Q: What does vdW-DF give for V4Pd (space group #69)?
A: The electronic density of states near the Fermi level (within about 0.2 eV) is 1.237 states/eV per atom.

Q: What does r2SCAN give for the Sc5CoNi4 (110) surface (space group #123) (4.4 Å thin film) (remark: doubtful: it includes the strain energy of another functional's geometry)?
A: The E_surf is 1.45 J m-2.

Task: estimate the PBEsol result for a (010) film of SrLa5Ag6 (about 8 Å thick ({110} on the underlying cubic axes), with Mg for the outermost Ag).
Answer: theoretical band gap 0.00 eV

Task: estimate the r2SCAN+D3(BJ) result for neutral antisite Se on the Sn sublattice (Se_Sn) (site 2 of 2) in TaTi2Sn2Se10 (space group #156) (45-atom supercell, referenced to the pure elements).
Answer: defect formation energy 1.74 eV